Computed values

When orthorhombic W₃Ta₄Ti in Pmmm, orthorhombic is calculated with DFT (r2SCAN), the ε″ (interband, 0.5 eV) is 105, the ε″ (interband, 0.75 eV) is 73, the ε″ (interband, 1 eV) is 47, the ε″ (interband, 1.25 eV) is 23, the ε″ (interband, 1.5 eV) is 17 and the ε″ (interband, 2 eV) is 15.
When orthorhombic Zn₅Ni₆La₃ in Immm, orthorhombic is calculated with DFT (r2SCAN), the ε″ (interband, 0.5 eV) is 87, the ε″ (interband, 0.75 eV) is 48, the ε″ (interband, 1 eV) is 35, the ε″ (interband, 1.25 eV) is 28, the ε″ (interband, 1.5 eV) is 25 and the ε″ (interband, 2 eV) is 22.
We ran DFT (r2SCAN) on tetragonal Zn₂Rh₄CoGe in P4/mmm, tetragonal and found that its ε″ (interband, 0.5 eV) is 29, its ε″ (interband, 0.75 eV) is 26, its ε″ (interband, 1 eV) is 38, its ε″ (interband, 1.25 eV) is 31, its ε″ (interband, 1.5 eV) is 26 and its ε″ (interband, 2 eV) is 25.
When tetragonal IrNiSrP₂ in I4̄m2, tetragonal is calculated with DFT (r2SCAN), the ε″ (interband, 0.5 eV) is 50, the ε″ (interband, 0.75 eV) is 31, the ε″ (interband, 1 eV) is 24, the ε″ (interband, 1.25 eV) is 16, the ε″ (interband, 1.5 eV) is 11 and the ε″ (interband, 2 eV) is 6.5.